| Formula | Theory | Remark | Result |
|---|---|---|---|
| Mo(CH$_{3}$)I$_{3}$(a) → MoI$_{3}$(a) + CH$_{3}$(a) on the molybdenum (110) surface | harmonic transition-state theory on RPBE//rev-vdW-DF2 | DFT didn't follow the whole path; the saddle is mainly another motion than the bond's breaking; further bonds break past the saddle | 200 °C forward rate constant, log10(k/s⁻¹) 6.9; 300 °C forward rate constant, log10(k/s⁻¹) 7.8; 400 °C forward rate constant, log10(k/s⁻¹) 8.5 |
| CH$_{2}$CHCHCH$_{2}$* → CH$_{2}$CHCCH$_{2}$* + H* on Ru(10-15) | harmonic transition-state theory on rev-vdW-DF2 | this method missed its lab check on barriers | 200 °C forward rate constant, log10(k/s⁻¹) 4.8; 300 °C forward rate constant, log10(k/s⁻¹) 6.2; 400 °C forward rate constant, log10(k/s⁻¹) 7.2; common logarithm of the rate constant of the back reaction in s⁻¹ per site, at 300 °C and unit coverages 7.5; log10 of the reaction probability per gas-surface collision at 300 °C 0.0 |
| reaction RhO(Cp)* → RhO* + (Cp)* on Rh(211) | harmonic transition-state theory on r²SCAN+rVV10//rev-vdW-DF2 | the same calculation in rev-vdW-DF2 missed its lab check on barriers; a bond is so stretched that an adsorbate may be little more than its pieces; the saddle has no imaginary mode on a rigid slab; the slab's lower magnetic state isn't used | 200 °C forward rate constant, log10(k/s⁻¹) 9.4; 300 °C forward rate constant, log10(k/s⁻¹) 10.1; 400 °C forward rate constant, log10(k/s⁻¹) 10.5 |
| reaction IrCp(CO)* → Ir(CO)* + (Cp)* on Ir(211) | harmonic transition-state theory on RPBE//rev-vdW-DF2 | no saddle, as the path falls straight to the products | 200 °C forward rate constant, log10(k/s⁻¹) 9.7; 300 °C forward rate constant, log10(k/s⁻¹) 10.3; 400 °C forward rate constant, log10(k/s⁻¹) 10.7; common logarithm of the rate constant of the back reaction in s⁻¹ per site, at 300 °C and unit coverages 4.5 |